Formula  Symmetry  System  Method  Remark  Mean electron mass [electron masses]  measured
SrMgO4  C2  -  AM05  -  1.45  -
Rb₂NaP  P6₃/mmc, #194  -  vdW-DF3-opt2  doubtful: the gap is so narrow that the bands may be inverted  0.11  -
PbCd3S4  Pm  +2.25% biaxial strain in the (001) plane, other dimensions held  LAK  -  0.30  -
C₁₄H₆Br₂O₂  P-1, #2  at 2 GPa  r²SCAN+D3(BJ)  doubtful  2.77  -
Be2Zn3S5  R3m  -  PBEsol  -  0.42  -
KNaPH  P3m1, #156  -  r²SCAN+D3(BJ)  -  0.31  -
PbZrO₃  Pbam, #55  +3% biaxial strain in the (001) plane  PBEsol  -  0.36  -
InSiO3  P-31m  -  LAK  -  0.36  -
hexagonal La₂O₃  -  +1% uniaxial strain along [11-20]  PBEsol  doubtful  1.27  -
SiO₂  Cc, #9  +1.5% shear strain between [010] and [001]  HLE17  -  0.60  SiO2 (amorphous): electron mass = 0.5 m_e (film, tunnelling effective mass, thermally grown thin oxide, Fowler-Nordheim tunnelling)
Na₂H₄InO₄F  P4/nmm, #129  -  PBEsol  -  0.53  -
C₂H₈N₆NiS₂  P2₁/c, #14  at 1 GPa  r²SCAN+rVV10  -  2.70  -
CsNaPo  P4/nmm, #129  -  PBEsol  -  0.17  -
TiPtS₄  P2/m, #10  -  vdW-DF-C09  doubtful  0.46  -
La₃Au₃Bi₂AsH₃  R3, #146  -  r2SCAN  doubtful  0.94  -
C₄H₁₀  P2₁/c, #14  at 4 GPa  HISS  doubtful  1.92  -